[rev-vdW-DF2] an adlayer of CH on Si-terminated NbSi2(10-12), 1.53 nm² cell (remark: the surface itself rearranges; at best metastable in rev-vdW-DF2; a forced packing, past saturation): surface work function at 11.7 adsorbates/nm² = 4.03 eV, layer-averaged Bader charge of the adsorbates at a surface density of 11.7 nm⁻² = -1.48 e
[DD-r²SCAN] corundum (aluminum(III) oxide), tin on the aluminum site (SnAl), in its lowest form at each charge (remark: not checked against measurements): charge-state +1 relaxation volume, Fermi level pinned to the valence band edge = 8.7 Å³, relaxation volume in charge state +1 with the Fermi level at the conduction band minimum = 16.8 Å³, ∂E^f/∂ε_biax, (001) plane, tensile ε > 0, q = +1, EF = VBM = -167 meV/%, strain coefficient of the formation energy for uniaxial stress along [100], tension positive, charge state q = +1, EF = VBM = -59 meV/%
[RPBE//rev-vdW-DF2] cyclo[C(CH)CCHCHCH]* → cyclo[C(C)CCHCHCH]* + H* on Al/Sc-terminated Al3Sc(111) (remark: not checked against measurements): ΔE of reaction with adsorbates at infinite separation = 0.66 eV
[r2SCAN] quartz (silicon(IV) oxide) (#154), boron interstitial (B_{i}), in its lowest form at each charge (remark: not checked against measurements): lowest principal elastic dipole moment at charge +1 and EF = Ev (positive sign: defect expands the lattice) = -9.9 eV, middle eigenvalue of the elastic dipole tensor, charge state +1, EF at the valence band maximum (positive for lattice expansion) = 2.9 eV, elastic dipole tensor, max. principal value (q = +1, EF at VBM, > 0 for expansion) = 21.4 eV
[ωB97M-V//ωB97X-D3(BJ)] gas-phase adduct of Al(C2H5)3 with CH3OH preceding protonolysis to Al(C2H5)2(CH3O) and C2H6, singlet (remark: not checked against measurements): ΔH(298 K) relative to separated reactants = -84.0 kJ mol⁻¹
[r2SCAN] amorphous In-Ga-Zn oxide (In:Ga:Zn = 4:2:3), Zn atom (bonded to 4 O; 3.85 Å from the defect) at an O vacancy (charge +2; the missing O was bonded to 1 In, 1 Ga and 1 Zn; nearest metals Zn at 2.1 Å, Ga at 2.4 Å, In at 2.5 Å, In at 3.0 Å and Zn at 3.0 Å) (remark: not checked against measurements; a learned potential made the glass; without the cell's charged background, about 0.2 eV higher per unit of positive charge; with the core hole its sign may differ): ΔEB(Zn 1s, initial state) with respect to the pristine-film Zn average = 0.26 eV, Zn 1s binding energy shift in the initial-state approximation, relative to the same atom without the defect = 0.33 eV
[TASK on r²SCAN+rVV10 geometries] Nb-substituted 2H-MoSe2 (P63/mmc, 4.17% of Mo replaced, N_Nb = 6.7×10²⁰ cm⁻³), bulk layered crystal, periodic array of neutral dopants, at the undoped r2SCAN+rVV10 lattice, no spin-orbit coupling (remark: not checked against measurements): folding-corrected band slope dE/dk at the Fermi surface relative to the undoped band's = 0.94, unfolded spectral weight at the Fermi wave vector kF = 78 %, Nb contribution to the band at the Fermi level = 6.2 %, contribution of the replaced host atom to the band at the Fermi surface before doping = 3.2 %
[transition-state theory on r²SCAN+rVV10 (no better than guessing on published processes)] bare TiN(100) surface versus an amorphous SiO2 surface with 4.1 OH per nm², initial uptake of tricarbonyl(trimethylenemethane)ruthenium after the inhibitor hexanethiol (100 Pa; a full layer wherever it stays), precursor at 10 Pa (remark: this method missed its lab check on sticking probabilities; first steps on ideal surfaces, not a film's selectivity; one patch of a glass that a learned potential made; the reference surface relaxed to a lower form; the slab has a lower form; this approach missed its lab check on selectivity; uptake on TiN(100) may be too low): log₁₀(r(TiN(100))/r(SiO2)), T = 150 °C = -76.1
[optB88-vdW//r²SCAN+rVV10] clean (0001) facet of Ru, reaction Hf(NEtMe)4 → C12H31HfN4* + H* (by C-H scission; Hf(NEtMe)4 = tetrakis(ethylmethylamido)hafnium) at a full inhibitor layer of trimethoxy(propyl)silane (bound by Si(nPr)(OMe)3 → SiC6H15O3* + ½ H2; 1.9 per nm²), 1.57 nm² cell (remark: not checked against measurements; an unconfirmed saddle; the inhibitors move aside, over an unknown barrier): ΔETS (vs. separated reactants) = 0.23 eV, ΔE‡ (from the adsorbed state) = 1.39 eV, increase in TS energy caused by the inhibitor, relative to the uninhibited surface, each at its best site = 2.86 eV
[r²SCAN+rVV10//rev-vdW-DF2] Cu(iPr-amd) adsorbed on Al-terminated θ-CuAl2(001) precovered with 6.6 CH3 per nm², 1.83 nm² cell, iPr-amd: N,N'-diisopropylacetamidinate (remark: the same calculation in rev-vdW-DF2 missed its lab check on clean surfaces; the surface itself rearranges; the layer rearranges into a higher form than its reference, and a lower one may exist): adsorption energy ΔE_ads (exothermic negative) = -3.60 eV, shift in adsorption energy vs. the clean surface (positive if weaker) = 1.07 eV
[optB86b-vdW on r²SCAN geometries] W2C (P-31m), Mo on W's site (remark: not checked against measurements): Mo impurity formation energy, referenced to bulk Mo and bulk W = -0.21 eV
[r²SCAN+rVV10] perovskite SrHfO3 with 1 Mg for Hf and 2 Ta for Hf in 8 formula units, lowest arrangement found, stress-free, space group P-1 (remark: not checked against measurements): avg. bond distance for Sr = 2.706 Å, shortest Sr–ligand distance = 2.484 Å, ECN of Sr = 8.9, maximum Sr displacement from the ideal position = 0.23 Å, avg. bond distance for Mg = 2.084 Å, shortest Mg–ligand distance = 2.032 Å
[PBEsol at r²SCAN's lattice] β-trisilicon tetranitride, phosphorus–phosphorus complex (PSi–PSi), charge -2, C1 symmetry, local vibrational mode: the highest of 4 found about its light atoms, mainly a stretch of N-P (remark: further local modes may be missing): ν_harm = 1265 1/cm
[HSE06 on r²SCAN geometries] InP:Mg (F-43m, N_Mg = 6.1×10²⁰ cm⁻³, 3.12% of In sites), periodic array of neutral dopants, at the undoped r2SCAN+rVV10 lattice, no spin-orbit coupling (remark: not checked against measurements): hole–dopant scattering potential (rms matrix element × cell volume) for states 0.53 Å⁻¹ apart and 0.23 eV from the band edge = 18 eV Å³
[optB88-vdW//rev-vdW-DF2] RhHF5* → RhF5* + H* on Rh(111) (remark: this method puts whole depositions too far uphill): ΔE of reaction with adsorbates at infinite separation = -0.89 eV
[HSE06 on r²SCAN geometries] amorphous InGaZnO4 (cooled at 270 K/ps), In atom (bonded to 5 O; to 6 O without the defect; 2.29 Å from the defect) at an O vacancy (charge 0; the missing O was bonded to 2 In and 1 Zn; nearest metals Zn at 1.7 Å, In at 1.8 Å, In at 2.3 Å, Ga at 3.2 Å and Ga at 3.2 Å) (remark: such values missed their lab check, which had only other elements; a learned potential made the glass): ¹¹⁵In NMR quadrupolar coupling parameter C_Q = 208 MHz